First-principles data

Calculations on an m-HfO2 (010) slab in vacuum (P21/c, 7 cation layers) (without adsorbed species) with r²SCAN+rVV10 (remark: this method missed its lab check) yield a cation interlayer relaxation Δd_1,2 vs. bulk (counted from the surface inward, top and bottom averaged) of -8.1 %, a cation interlayer relaxation Δd_2,3 vs. bulk (counted from the surface inward, top and bottom averaged) of 1.5 % and a cation interlayer relaxation Δd_3,4 vs. bulk (counted from the surface inward, top and bottom averaged) of -0.3 %.
Calculations on a free-standing ZrO2 slab (parent phase: antipolar orthorhombic Pbca, orientation: (100), cation layers: 6) (Miller indices referred to a 10.1 × 5.3 × 5.1 Å cell, 2 HF adsorbed per 27 Å² surface cell on each side) with r²SCAN+rVV10 (remark: not checked against measurements) yield a cation interlayer relaxation Δd_1,2 vs. bulk (counted from the surface inward, top and bottom averaged) of 0.0 %, a cation interlayer relaxation Δd_2,3 vs. bulk (counted from the surface inward, top and bottom averaged) of 0.0 % and a cation interlayer relaxation Δd_3,4 vs. bulk (counted from the surface inward, top and bottom averaged) of 0.1 %.